First-principles data

We ran AM05 on a 2D sheet of Hf2ZrTiTe8 and found that its density of states N(E) averaged over approximately EF ± 0.4 eV is 0.357 states/eV per atom. When rhombohedral SrBiO3 (space group R3, #146) is calculated with DFT-HSE06, the calculated maximum bandgap in the neighbourhood of the Fermi energy is 2.861 eV and the calculated electronic gap between occupied and empty levels is 2.861 eV. We ran HISS on tetragonal Fe3CoPt4 (space group P4/mmm, #123) and found that its net spin moment is 1.68 Bohr magnetons per atom. When the point defect Bi_Sb in cubic BaSrAgSb (space group F-43m, #216) (1-in-8 replacement) is calculated with DFT-PBEsol, the substitution energy E_sub is 0.24 eV.